DFT results

r²SCAN+rVV10 gives NbCoSe2 (P-4m2, No. 115) (under biaxial strain of +1.2% in the (001) plane) a computed band-gap energy of 0.0 eV.
WC gives K2BaPtO4 (I-4m2, No. 119) a ΔH_f of -1.5 eV atom⁻¹.
DFT (r2SCAN) gives Al2CS (I-42d, No. 122) a mean atomic volume of 15 Å³ per atom.
DFT-PBEsol predicts that Pd7Co (I4/mmm, No. 139) (remark: not the ground state) has a magnetic moment of 0.0 μB/atom.
DFT-PBEsol gives Co3Zn2Sn (P-3m1, No. 164) a ΔH_f of -0.1 eV atom⁻¹.
DFT (r2SCAN) gives PbSnZnSe3 (I4mm, No. 107) (at 2 GPa) a volume change of -4.487 %.
HISS predicts that Mn4FePtNi4 (P4mm, No. 99) has a mean atomic volume of 13 Å³ per atom.
r²SCAN-L gives WGe2 (Fddd, No. 70) a density of states within about 0.2 eV of the Fermi energy of 0.456 states/eV per atom.
HSE06+D3(BJ) predicts that TaWSSe3 (P-3m1, No. 164) (at 8 GPa) has a density of states within about 0.4 eV of the Fermi energy of 0.285 states/eV per atom, an arithmetic mean of the Voigt and Reuss shear moduli of 64.28 GPa, an aggregate Young's modulus Y (VRH) of 162.2 GPa, a C11 of 252.3 GPa, a C12 of 76.69 GPa and a C13 of 43.10 GPa.
r²SCAN+D3(BJ) predicts that SnSSe (Pmn2_1, No. 31) has a mean atomic volume of 25 Å³ per atom.
GFN1-xTB (tight binding) predicts that GaAlPAs (P3m1, No. 156) (under biaxial strain of -1.5% in the (0001) plane) has a strain-induced change in total energy of 4.687 meV per atom and a mean in-plane stress (negative in compression) of -2.330 GPa.
r²SCAN+D3(BJ) predicts that HfZrV6Ge4 (Amm2, No. 38) (under biaxial strain of +2.4% in the (001) plane) (remark: doubtful: the average over energy may be far from the value at the Fermi level itself, and can even change the other way) has a density of states within about 0.4 eV of the Fermi energy of 0.536 states/eV per atom.
DFT-PBEsol gives LaYNi2Ge4 (Amm2, No. 38) a density of states within about 0.2 eV of the Fermi energy of 0.441 states/eV per atom.
SevenNet-0 (machine-learned potential) predicts that URh2Ge2 (I4/mmm) has a mean atomic volume of 18 Å³ per atom.
hybrid DFT (HSE06) predicts that Cd3Be3S2Se4 (P3m1, No. 156) has a ρ of 4.764 g/cc, an avg. NN distance r_NN of 2.308 Å, an a-axis length of 3.888 Å, a c lattice constant of 19.82 Å and a Be-site bond length averaged over the 4 nearest neighbours of 2.295 Å.
DFT (r2SCAN) predicts that Zr2WTi2C5 (R3m, No. 160) (uniaxially strained by -1% along [0001]) has an a-axis length of 3.183 Å, a c lattice constant of 38.50 Å, a ρ of 7.698 g/cc, an avg. NN distance r_NN of 2.225 Å, a minimum first-shell coordination distance d_min of W of 2.195 Å and a d_max from W to its first coordination shell of 2.199 Å.